Simulation summary

## adsorbate-free anatase TiO$_{2}$(101), cell area 1.55 nm²
HSE06-D3(BJ)//r²SCAN+rVV10 results
valence band edge of the slab, referenced to the vacuum level: -8.55 eV
E$_{LUMO}$ − E$_{vac}$ of the slab: -4.58 eV

## zinc blende SiGe, Si-site Zn (Zn$_{Si}$), ordered alloy, q = -2
r2SCAN results
remark: such values missed their lab check; one k-point can split like atoms by about 0.3 eV; the frozen core may make Si's shifts 10 to 20% too large
initial-state chemical shift of the Si 2p binding energy with respect to the defect-free host, averaged over 12 atoms located 3.9 Å from the center of the defect: -0.58 eV

## amorphous indium-zinc oxide (2:1 In:Zn), O atom (bonded to 3 In and 1 Zn; 3.72 Å from the defect) at interstitial H (charge -1; as a hydroxyl; nearest metals In at 2.5 Å, In at 2.8 Å, In at 2.8 Å, In at 3.1 Å and In at 3.4 Å)
r2SCAN results
remark: such values missed their lab check; a learned potential made the glass; metals trap two of the electrons, and in HSE06 such forms are almost never as stable as charge +1; includes a lasting rearrangement of the glass; the sign means little, as η is near 1
¹⁷O quadrupole coupling constant (C_Q): -2.44 MHz
η$_{Q}$: 0.96

## gaseous Sn(SiH3)4, name: tetrakis(silyl)tin
ωB97M-V without VV10//ωB97X-D3(BJ) results
remark: not checked against measurements
orientationally averaged static electronic polarizability: 25.6 Å³

## benzaldehyde adsorbed on bare Cu(111), coverage 1.14 per nm², intact
r²SCAN+rVV10 results
shortest C(adsorbate)-Cu(surface) bond length: 2.17 Å
shortest O(adsorbate)-Cu(surface) bond length: 2.04 Å
largest C-O bond length change upon adsorption: 0.065 Å
largest Δr(C–C) upon adsorption: 0.039 Å

## methylated amorphous SiO2 (a model of SiOCH), with 2.8 Si-CH3 and 1.4 OH per nm², bis(ethylbenzene)molybdenum adsorbed, 1.45 nm² cell
ωB97M-V//r²SCAN+rVV10 results
remark: not checked against measurements; one patch of a glass that a learned potential made; the slab may have a lower form
adsorption energy for molecular (undissociated) adsorption, negative if favorable: -0.99 eV

## gas-phase DI channel e⁻ + MoCl$_{2}$Br$_{2}$ → 2e⁻ + MoClBr$_{2}$⁺ + Cl
r²SCAN-D4//ωB97X-D3(BJ) results
remark: not checked against measurements
thermodynamic threshold energy at 0 K: 12.23 eV

## monoclinic InGaZnO$_{4}$ [P2/m, monoclinic], O-site N next to O-site N (N$_{O}$–N$_{O}$), Ga and Zn ordered in rows, charge +3, C1 symmetry, atom: one of the defect's two N, with 1 N and 1 In as neighbours
r2SCAN results
remark: further local modes may be missing
angle between the adjacent N–N and N–In bonds: 120 deg

## gas-phase dissociative electron attachment e⁻ + SeHEt → SeH + C2H5⁻
r²SCAN-D4//ωB97X-D3(BJ) results
remark: not checked against measurements
thermodynamic threshold energy at 0 K: 2.87 eV

## reaction Mo(N(CH3)2)(NH2)* → Mo(N(CH3)2)* + NH2* on Mo/N-terminated β-Mo2N(001)
optB88-vdW//rev-vdW-DF2 results
remark: the same calculation in rev-vdW-DF2 missed its lab check
reaction barrier measured from the adsorbed reactant: 1.06 eV

## amorphous HfO$_{2}$ with 6.7 OH per 100 Å² of surface, reaction O-H* + MoO2Cl2 → O-MoOCl2(OH)*, supercell area of 1.19 nm²
rev-vdW-DF2//r²SCAN+rVV10 results
remark: r2SCAN+rVV10 missed its lab check on barriers; a higher saddle may lie on the way; one patch of a glass that a learned potential made
activation barrier relative to the adsorbed state: 0.37 eV
transition-state energy relative to the separated reactants: -1.14 eV

## reaction Al(Me-amd)(CH3)* → Al(Me-amd)* + CH3* on Ni(111), Me-amd: N,N'-dimethylacetamidinate
r²SCAN+rVV10//rev-vdW-DF2 results
remark: this method puts whole depositions too far uphill
energy change of the surface reaction, each species adsorbed on its own: 0.05 eV

## CH$_{3}$CH* dissociation to CH$_{2}$CH* + H* on the IrAl(110) surface exposing both Al and Ir
RPBE//rev-vdW-DF2 results
reaction barrier measured from the adsorbed reactant: 0.67 eV

## amorphous indium-zinc oxide (1:1 In:Zn), Zn atom (bonded to 5 O at 1.97 to 2.37 Å), defect-free quenched configuration #4
r2SCAN results
remark: such values missed their lab check; a learned potential made the glass
zinc-67 quadrupolar coupling C_Q: 13.0 MHz
η$_{Q}$: 0.34

## single gas-phase pair of neutral P and Cu atoms, lowest electronic state found, head-on collision, vs. center-of-mass energy
scalar-relativistic Hartree-Fock results
remark: not checked against measurements
minimum internuclear distance at a collision energy of 1000 eV: 0.4706 Å
minimum internuclear distance at a collision energy of 3000 eV: 0.3155 Å

## a-InGaZnO (In:Ga:Zn = 1:1:2), Zn atom (bonded to 4 O; 2.47 Å from the defect) at an O vacancy holding two H (charge +2; as one H on metal and a hydroxyl; the missing O was bonded to 1 In and 3 Zn; nearest metals Zn at 2.0 Å, Zn at 2.0 Å, In at 2.1 Å, Zn at 2.4 Å and Zn at 3.6 Å)
r2SCAN results
remark: such values missed their lab check; a learned potential made the glass
zinc-67 quadrupolar coupling C_Q: -10.9 MHz
η$_{Q}$: 0.43

## gaseous WF3(NH2), name: amidotrifluorotungsten
ωB97M-V//ωB97X-D3(BJ) results
GS spin multiplicity: 1

## the gas-phase ion-pair formation e⁻ + MoCpCl(CO)2 → MoCp(CO)2⁺ + Cl⁻ + e⁻
r²SCAN-D4//ωB97X-D3(BJ) results
remark: not checked against measurements; a ground state's spin is unsure
thermodynamic threshold energy at 0 K: 7.43 eV

## hexagonal TaSi$_{2}$ [P6$_{2}$22, hexagonal], Si-site Cu (Cu$_{Si}$)
PBEsol on r²SCAN geometries results
remark: not checked against measurements
Cu impurity formation energy, referenced to bulk Cu and bulk Si: 0.92 eV

## a-In$_{2}$O$_{3}$, O atom (neighbours In at 2.13 Å (which has 5 O), In at 2.15 Å (6 O), In at 2.23 Å (6 O), In at 2.35 Å (6 O)), sample 1, generated by quenching, no defect introduced, smeared by 1 eV, energy axis anchored to the peak position measured for ZnO
r²SCAN with a full core hole results
remark: such values missed their lab check; a learned potential made the glass
onset energy of the oxygen K-edge NEXAFS spectrum at the 0.25 Mb level: 531.56 eV
center of mass of the O K-edge XAS spectrum between 528 and 548 eV: 538.02 eV
photon energy of the 1st of 2 absorption maxima at the oxygen K edge: 533.4 eV
energy of the 2nd of 2 peaks in the O K-edge XANES: 536.6 eV

## isolated GaN(110) slab of 16 cation planes built from the B1 (Fm-3m) phase, clean slab
r²SCAN on r²SCAN+rVV10 geometries results
remark: not checked against measurements
surface formation energy (mean of both faces): 0.7 J/m²
E$_{rel}$ (ref. bulk WZ, P63mc): 1000.8 meV per cation
energy of the crystal that it was cut from relative to the bulk wurtzite (P63mc) phase: 929.5 meV per cation
magnitude of the vacuum-level step across the film: 0.00 eV

## an O vacancy near the interface of amorphous SiO2 on amorphous InGaZnO4, 1.3 Å into the amorphous InGaZnO4 from interface 1, total charge 0, reaction: the O vacancy + H2 → 2 H on its cations
r²SCAN+rVV10 results
remark: one path at one site in one model; not checked against measurements
activation energy of the forward reaction: 0.63 eV
back-reaction barrier, E$_{b}$,rev: 0.83 eV
reaction energy, ΔE: -0.20 eV

## ferroelectric LiTaO$_{3}$ [R3c, rhombohedral], Ta-site Mo (Mo$_{Ta}$)
r2SCAN results
remark: the spin is unsure
number of unpaired electrons (q = +1): 0.0
number of unpaired electrons (q = 0): 1
number of unpaired electrons (q = -1): 2
number of unpaired electrons (q = -2): 3
Mo local moment for q = 0 (PAW sphere): 0.80 Bohr magnetons
Mo local moment for q = -1 (PAW sphere): 1.59 Bohr magnetons

## a-Si$_{3}$N$_{4}$ slab terminated by NH$_{2}$ (4.3 nm⁻²) and NH (4.3 nm⁻²), reaction C2F3O2* + H* → CF3COOH at a full inhibitor layer of CF3COOH (bound by CF3COOH + NH2* → C2O2F3* + NH3; 3.4 per nm²), supercell area of 1.16 nm²
r²SCAN+rVV10 results
remark: this method missed its lab check on layers' densities and losses; its edge-sharing tetrahedra may be unusually reactive; one patch of a glass that a learned potential made; the slab has a lower form
reaction energy including product desorption: 3.91 eV